We ran HSE03 on Nb5Mo4 (110) (I4/mmm, tetragonal) (13.6 Å thick) (remark: doubtful: it includes the strain energy of another functional's geometry) and found that its surface energy γ is 2.66 J m⁻².